Simulation summary

## cubic La4PdIn12 (Im-3m, cubic)
r²SCAN results
E_f: -0.64 eV atom⁻¹

## tetragonal Li2BaGeS4 (I-42m, tetragonal)
r²SCAN results
E_f: -1.46 eV atom⁻¹

## trigonal LuCuTe2 (P3m1, trigonal)
r2SCANh results
E_f: -1.04 eV atom⁻¹

## hexagonal LiBaSb (P6_3/mmc, hexagonal)
r2SCAN+rVV10 results
E_f: -1.15 eV atom⁻¹

## monoclinic AsTe2 (C2, monoclinic)
optB86b-vdW results
E_f: 0.04 eV atom⁻¹

## CdGa4As4S (R3m)
HSE06+D3 results
E_f: -0.48 eV atom⁻¹

## tetragonal TlCu4Te3 (P4/mmm, tetragonal), nonmagnetic calculation
r²SCAN results
E_f: -0.07 eV atom⁻¹

## rhombohedral Zr3O2 (R-3c, rhombohedral)
r2SCAN+rVV10 results
E_f: -2.35 eV atom⁻¹

## tetragonal KCuF4 (I4/mcm, tetragonal)
r2SCAN+U results
E_f: -2.10 eV atom⁻¹

## rhombohedral HfFe3Co8Ga4 (R-3m, rhombohedral)
r²SCAN results
E_f: -0.27 eV atom⁻¹

## cubic Ga4As3N (P-43m, cubic)
r2SCAN+rVV10 results
E_f: -0.29 eV atom⁻¹

## monoclinic V2Cr2C3 (C2/m, monoclinic)
r²SCAN results
E_f: -0.31 eV atom⁻¹